| Compound | Space group | Case | Method | Remark | Formation enthalpy [eV] |
|---|---|---|---|---|---|
| Al₃Ga₃As₅Sb | P3m1 | neutral V_Ga center (next to 3 As and 1 Sb), supercell size: 48 atoms, reference: pure elements | DFT (PBEsol) | doubtful | 2.41 |
| α-AlF₃ | R3̄c | neutral V_F center, 32-atom supercell, F-rich conditions | DFT (PBEsol) | - | 6.78 |
| TiIrO4 | Cmmm | neutral Ti-on-Ir antisite, 24-atom cell, from the pure elements | SevenNet-0 (machine-learned potential) | - | -7.03 |
| MgZnAl4O8 | F-43m | neutral O vacancy (next to 3 Al and 1 Mg), 28-atom cell, from the pure elements | WC | doubtful: it includes the strain energy of another functional's geometry | 6.81 |
| zinc-blende AlP | - | neutral Liᵢ center, 54-atom supercell, P-rich conditions | r2SCAN meta-GGA | - | 0.34 |
| Ga₂In₃As₅ | Cm | neutral V_In center (site 2 of 3), supercell size: 30 atoms, reference: pure elements | SevenNet-0 (machine-learned potential) | - | 1.90 |
| TiZr₂HfO₈ | Pm | neutral V_Zr center (site 1 of 2), supercell size: 24 atoms, reference: pure elements | DFT (PBEsol) | - | 14.07 |
| Ga₂AlInO₆ | P1 | neutral In_Ga center (site 2 of 2), supercell size: 30 atoms, reference: pure elements | PET-MAD-S 1.6 (machine-learned potential) | - | 0.90 |
| AlGaIn₄N₆ | P3m1 | neutral V_N center (site 6 of 6), supercell size: 36 atoms, reference: pure elements | PBE+D3(BJ) | doubtful: it includes the strain energy of another functional's geometry | 1.27 |
| Al₆Co₅Ru | P4/mmm | neutral Oᵢ center, supercell size: 24 atoms, reference: pure elements | DFT (PBE) | doubtful | -0.17 |
| MoWSeTe₃ | P3m1 | neutral V_Te center (site 2 of 3), supercell size: 24 atoms, reference: pure elements | rev-vdW-DF2 | - | 2.63 |
| ZnHg₄Te₅ | Cm | neutral V_Te center (site 2 of 5), supercell size: 30 atoms, reference: pure elements | PET-MAD-S 1.6 (machine-learned potential) | - | 1.57 |
| GeSi₄ | R3m | neutral Siᵢ center, 40-atom supercell, Si-rich conditions | DFT-LDA | doubtful: it includes the strain energy of another functional's geometry | 3.12 |
| Ni₂LuB₂C | I4/mmm | neutral Cᵢ center, supercell size: 30 atoms, reference: pure elements | r2SCAN meta-GGA | doubtful: it includes the strain energy of another functional's geometry | 2.50 |
| Mo₂WNbS₈ | Pmm2 | neutral V_Mo center (site 1 of 2), supercell size: 24 atoms, reference: pure elements | PET-MAD-S 1.6 (machine-learned potential) | doubtful: it includes the strain energy of another functional's geometry | 5.49 |
| SnGe | F-43m | neutral Ge vacancy, 32-atom cell, Sn-rich | PET-MAD-S 1.6 (machine-learned potential) | - | 1.81 |
| Rb₃Cs₃Cl₃IBr₂ | Cmm2 | neutral V_Cl center (next to 2 Br, 4 Cl, 4 Cs and 4 Rb), supercell size: 36 atoms, reference: pure elements | PET-OMat-S+D3(BJ) (machine-learned potential) | - | 4.39 |
| GaBP₂ | R3m | neutral V_Ga center, supercell size: 28 atoms, reference: pure elements | r2SCAN meta-GGA | doubtful: it includes the strain energy of another functional's geometry | 2.01 |
| YTeF | R3̄m | neutral V_Y center (next to 6 Te), supercell size: 24 atoms, reference: pure elements | PET-MAD-S 1.6+D3(BJ) (machine-learned potential) | - | 6.25 |
| TlBi2 | P6/mmm | neutral Bi vacancy, 36-atom cell, Bi-rich | DFT (PBE) | - | 0.37 |
| AlGaAs₂ | Cm | neutral Hᵢ center, supercell size: 32 atoms, reference: pure elements | r2SCAN meta-GGA | - | 1.94 |
| Co3NiSi8 | Pmmm | neutral Co vacancy (site 1 of 2), 24-atom cell, from the pure elements | DFT (PBEsol) | - | 2.65 |
| SrCaF₄ | R3̄m | neutral V_F center (10-fold site), supercell size: 24 atoms, reference: pure elements | DFT (PBE) | doubtful: it includes the strain energy of another functional's geometry | 6.49 |
| VHfO₄ | Pmn2₁ | neutral v_O center (next to 1 V), supercell size: 24 atoms, reference: pure elements | r2SCAN meta-GGA | doubtful: a label or description may not fit the structure that was computed | 4.25 |